DFT results

Task: estimate the HSE06 result for an N atom (bonded to 3 Si at 1.70 to 1.82 Å; 5.8 Å into the amorphous Si3N4 from the interface) in a stack of SiO2-on-Si3N4 structure (remark: one small model of the interface).
Answer: intrinsic-atomic-orbital (IAO) charge of N (ground state) -1.08 e

Task: estimate the HSE06 on r2SCAN geometries result for an O atom (bonded to 1 Ga and 2 Zn at 1.84 to 1.92 Å) in amorphous InGaZnO4 of low density (5.24 g/cm³) (defect-free, quenched sample 4) (remark: such values missed their lab check; a learned potential made the glass).
Answer: quadrupole coupling C_Q of ¹⁷O 5.51 MHz

Task: estimate the ωB97M-V/SMD//B3LYP-D4 result for the aqueous-phase reaction of OH⁻ with SiH(SiH3)F-SiH3 (Si cluster model) that breaks the Si-Si bond (3 additional explicit water molecules, 1 M etchant, associative pathway, not the lowest path found) (remark: this method missed its lab check).
Answer: Gibbs energy barrier at 25 °C (largest rise from the reactants or any minimum reached first) 34.3 kJ/mol

Task: estimate the optB88-vdW//r2SCAN+rVV10 result for tricarbonyl(trimethylenemethane)ruthenium adsorbed on a full inhibitor layer of butanethiol (bound by BuSH → C4H9S* + ½ H2; 6.1 per nm²), less one molecule per cell, on clean Co(0001) (1.47 nm² periodic slab model) (remark: not checked against measurements).
Answer: molecular adsorption energy (negative if bound) -0.50 eV

Q: What does r2SCAN give for a freestanding (111) thin film (t = 3.07 nm) of CoSi2 (cobalt disilicide) (Fm-3m, No. 225) (atomic layers: 30, termination: Si on Co (both surfaces), as-cut outer layer spacing: 0.77 Å, adsorbate: O (ordered, top surface, 8.2 atoms/nm²), temperature: 300 K, current direction: [10-1], projection: atomic spheres)?
A: The share of the ballistic conductance (layer 18 from the top, Si) is 0.9 %, the share of the ballistic conductance (layer 19 from the top, Si) is 0.9 %, the share of the ballistic conductance (layer 20 from the top, Co) is 7.0 %, the share of the ballistic conductance (layer 21 from the top, Si) is 1.0 %, the share of the ballistic conductance (layer 22 from the top, Si) is 0.9 % and the share of the ballistic conductance (layer 23 from the top, Co) is 7.5 %.

Task: estimate the HSE06 ΔSCF on r2SCAN geometries result for Ga on Zn's site next to Li on Zn's site in wurtzite ZnO (P63mc) (charge 0, atom: Ga with 4 O at 1.84 to 1.89 Å, part of the defect) (remark: such values missed their lab check, which had only other elements).
Answer: core-level Ga 2p binding-energy shift (relative to Ga on Zn's site at charge +1) -0.54 eV

Q: What does B2GP-PLYP-D3(BJ)//ωB97X-D3(BJ) give for the gas-phase dissociative electron attachment e⁻ + GeHEt → GeH⁻ + C2H5 (remark: not checked against measurements)?
A: The thermochemical threshold energy at 0 K is 1.43 eV.

Task: estimate the PBE0-D3(BJ) result for gaseous AlFCl2.
Answer: Al-F distance (centre to ligand) 1.633 Å, Al-Cl distance (centre to ligand) 2.064 Å, intrinsic atomic orbital charge on the central Al 1.30 e and Bader charge on the central Al 2.46 e

Task: estimate the r2SCAN+rVV10 result for a slab model of the monoclinic ZrO2 (010) surface (P21/c, free-standing, 6 cation layers) (HCl coverage of 2 per 27 Å² on each side) (remark: not checked against measurements).
Answer: spacing between cation layers 1 and 2 (counted from the surface, mean of both faces) 2.611 Å, spacing between cation layers 2 and 3 (counted from the surface, mean of both faces) 2.625 Å and spacing between cation layers 3 and 4 (counted from the surface, mean of both faces) 2.615 Å

Task: estimate the rev-vdW-DF2//r2SCAN+rVV10 result for the reaction O-[C3H9Si]* + TiBr4 → O-TiBr3* + [C3H9Si]Br at a full inhibitor layer of (dimethylamino)trimethylsilane (bound by SiMe3(NMe2) + H* → SiC3H9* + C2H7N; 0.7 per nm²) on methylated amorphous SiO2 with 2.8 × 10¹⁴ Si-CH3/cm² and 1.4 × 10¹⁴ OH/cm² (SiOCH model) (1.45 nm² periodic slab model) (remark: not checked against measurements; one patch of a glass that a learned potential made; the slab may have a lower form).
Answer: transition-state energy (relative to the separated reactants) 1.47 eV, activation barrier (from the adsorbed state) 1.93 eV, reaction energy (from the separated reactants to the adsorbed products) -0.14 eV and reaction energy (from the separated reactants to the separated products) 0.04 eV

Q: What does scalar-relativistic r2SCAN give for an isolated pair of neutral Ni and Cu atoms (lowest electronic state found)?
A: The highest occupied orbital energy (1.2 Å apart) is -3.81 eV, the highest occupied orbital energy (1.3 Å apart) is -3.77 eV, the highest occupied orbital energy (1.4 Å apart) is -3.76 eV, the highest occupied orbital energy (1.5 Å apart) is -3.84 eV, the highest occupied orbital energy (1.6 Å apart) is -3.64 eV and the highest occupied orbital energy (1.8 Å apart) is -3.43 eV.

Q: What does HSE06 on r2SCAN+rVV10 geometries give for substitutional Zr on the Ga site at the 180° domain wall lying in the (21-30) plane of wurtzite GaN (kinked IDB*, kink spacing 2½ cells, migrating by kink motion, charge state +1, one defect per 87 Å² of wall) (remark: not checked against measurements; uncorrected for its images' field, which can attract the wall)?
A: The barrier for the wall to step through the defect (easier direction) is 0.773 eV, the barrier for the wall to step through the defect (harder direction) is 0.778 eV, the highest overall climb for the wall to pass the defect (easier direction) is 1.276 eV and the highest overall climb for the wall to pass the defect (harder direction) is 1.302 eV.